With r2SCAN+rVV10, we obtain for an F atom (in F3W; bonded to W) of the adsorbed product of the step WF4* → WF3* + F* (earlier: WF6 dissociates at its bond to F, then the fragment gives F to the face) on adsorbate-free W (110) facet (θ = 0.88 nm⁻²) (remark: the product may have lower forms) a r(F-W) of 1.90 Å and a vertical position with respect to the top non-H surface atom prior to adsorption of 3.9 Å.

Calculations on an F atom (in F5W; bonded to W, and to In of the surface; one of 2 alike) of the adsorbed product of the step O-H* + WF6 → O-WF5* + HF on hydroxyl-terminated bixbyite In<sub>2</sub>O<sub>3</sub>(111) with 3.4 bridging OH groups per square nanometer (θ = 0.56 nm⁻²) with r2SCAN+rVV10 (remark: the product may have lower forms) yield a r(F-W) of 1.92 Å, an adsorbate–surface F–In bond length of 2.33 Å and a vertical position with respect to the top non-H surface atom prior to adsorption of 0.8 Å.